First-principles data

When Al4Ga4P5As3 (Pmm2) is calculated with r²SCAN, the calculated band gap is 1.74 eV. We ran rVV10 on TaS2 (R3m) (at 6 GPa) and found that its calculated band gap is 0.00 eV. When Sc2SiSe (R-3m) is calculated with HSEsol+SOC, the calculated band gap is 0.00 eV. When MnLaNP (P4/nmm) ((001) plane strained biaxially by -1.5%) is calculated with PBEsol+DMFT, the calculated band gap is 0.00 eV. When Mg2HgZnS4 (magnesium mercury zinc sulfide) (Cm) is calculated with HSE, the calculated band gap is 2.41 eV. When BiMg2PO6 (Cmcm) is calculated with mBJ, the calculated band gap is 5.13 eV. We ran HSE on PbZnS2O8 (P-3) (on the lattice of BaZnS2O8) and found that its calculated band gap is 5.91 eV. When ruthenium tetroxide (C2/c) (+1.5% [100] uniaxial strain) is calculated with PBEsol0, the calculated band gap is 4.23 eV. When Re3Ge (rhenium germanide) (Pm-3n) is calculated with HSE, the calculated band gap is 0.00 eV. When Ta5Rh (Cmmm) (+2% uniaxial strain along [100]) is calculated with DFT-LDA, the calculated band gap is 0.00 eV. When KNaNb2O6 (Amm2) is calculated with SCAN0, the calculated band gap is 4.61 eV. We ran WC on Zr4TaN4 (zirconium tantalum nitride) (I4/m) and found that its calculated band gap is 0.00 eV. When Sc4P2SbAsO16 (Immm) (+2.4% [010] uniaxial strain) is calculated with CAM-B3LYP, the calculated band gap is 6.03 eV. We ran HSE on α-strontium metasilicate and found that its calculated band gap is 6.42 eV. When LaZnAl2Ga (I4mm) (on the lattice of LaZnAl2Si) is calculated with HSE03, the calculated band gap is 0.00 eV. When BaSrTe2 (P4/mmm) is calculated with TPSSh, the calculated band gap is 2.27 eV. We ran GGA-PBEsol on Ti3Ag3Co2 intermetallic (R-3m) (fixed Ti3Ag3Pt2 cell) and found that its calculated band gap is 0.00 eV. We ran EV93 on Ni3AuCu2 intermetallic (P6/mmm) and found that its calculated band gap is 0.00 eV. When AgCoF4 (silver cobalt fluoride) (Cmmm) is calculated with DFT-LDA, the calculated band gap is 0.00 eV. When aluminum niobate (Cmcm) is calculated with QSGW, the calculated band gap is 6.93 eV. When TiBr2Cl (Ama2) is calculated with LDA+U, the calculated band gap is 0.00 eV. When SrHOCl (C2/m) is calculated with DD-r²SCANH, the calculated band gap is 8.33 eV. We ran HSE on PdSBr (C2/m) and found that its calculated band gap is 1.42 eV. We ran rVV10 on fcc argon and found that its calculated band gap is 8.32 eV. When it is measured, the band gap is 14.16 eV (solid). When K2In intermetallic (P6/mmm) is calculated with GGA-PBEsol, the calculated band gap is 0.00 eV. When C6H16O14 (P-1) (pressure: 1 GPa) is calculated with HSE06+D3, the calculated band gap is 6.94 eV. We ran GW (G0W0 from r²SCAN) on C14H16Cl2N2O6 (P-1) and found that its calculated band gap is 4.15 eV. We ran PBEsol+DMFT on RbIn2TiCl6 (rubidium indium titanium chloride) (R3) ((0001) plane strained biaxially by +1.5%) and found that its calculated band gap is 0.76 eV. When MgB2S4 (I4/m) is calculated with GGA-PBEsol, the calculated band gap is 1.99 eV. When BaZrAs2 (barium zirconium arsenide) (P6_3/mmc) (+1% (10-10) biaxial strain, out-of-plane dimension fixed) is calculated with HSE, the calculated band gap is 0.00 eV. We ran HSE06+D3(BJ) on C5H5BrClN (Pca2_1) (pressure: 0.5 GPa) and found that its calculated band gap is 4.05 eV. When BiMg2KRbSb (C2) is calculated with B1WC, the calculated band gap is 1.44 eV.